DFT results

Compound; Space group; System; Method; Quadrupole coupling constant CQ(²⁷Al) [MHz]; Atomic spin population (Voronoi partitioning) [electrons]
α-Al2O3; R-3c; Nb on Al's site, charge 0, spin 1, about C3 symmetry, nucleus: Al with 6 O at 1.84 to 2.01 Å, 2.78 Å from the atom with the most spin; PBEsol on HSE06 geometries; 3.38; 0.001
wurtzite aluminium nitride; -; Mg_Al-Zn_Al, charge 0, spin 1, about Cs symmetry, nucleus: Al with 4 N at 1.88 to 1.93 Å, 4.94 Å from the atom with the most spin; DD-PBE0 on HSE06 geometries; 6.34; 0.000